Benchmark for vacancy-ordered double perovskite Tl2HfCl6

Density. Calculations give 4.89 g/cm³ with PBE. Experiment gives 5.25 g/cm³.